| compound | theory | remark | phonon thermal conductivity at 300 K [W m-1 K-1] |
|---|---|---|---|
| amorphous Fe63B14Co13Ta10 | r2SCAN | a learned potential made the glass; this method failed its lab check | 0.76 |
| amorphous Fe57B20W13Co10 | r2SCAN | a learned potential made the glass; this method failed its lab check | 0.71 |
| amorphous Co66Fe22B12 | r2SCAN | a learned potential made the glass; this method failed its lab check | 0.97 |
| amorphous Fe39Co31B30 | r2SCAN | a learned potential made the glass; this method failed its lab check | 0.86 |
| amorphous Co63Cr20Zr17 | r2SCAN | a learned potential made the glass; this method failed its lab check | 0.79 |
| amorphous Fe67Hf13B10Co10 | r2SCAN | a learned potential made the glass; this method failed its lab check | 0.67 |
| amorphous Co68Ga20Zr12 | r2SCAN | a learned potential made the glass; this method failed its lab check | 0.83 |
| amorphous Fe60B20Ni20 | r2SCAN | a learned potential made the glass; this method failed its lab check | 0.94 |
| amorphous Co69B31 | r2SCAN | a learned potential made the glass; this method failed its lab check | 0.92 |
| amorphous Fe78P12Ta10 | r2SCAN | a learned potential made the glass; this method failed its lab check | 0.72 |
| amorphous Fe85P10Co5 | r2SCAN | a learned potential made the glass; some cells are partly ordered; this method failed its lab check | 0.97 |
| amorphous Fe73B16Cr6Si5 | r2SCAN | a learned potential made the glass; this method failed its lab check | 0.89 |
| amorphous Fe80.2B11.2Si8.6 | r2SCAN | a learned potential made the glass; this method failed its lab check | 0.91 |
| amorphous Co61B34W5 | r2SCAN | a learned potential made the glass; this method failed its lab check | 0.79 |
| amorphous Fe75B15W10 | r2SCAN | a learned potential made the glass; this method failed its lab check | 0.74 |
| amorphous Co79P11Nb10 | r2SCAN | a learned potential made the glass; this method failed its lab check | 0.84 |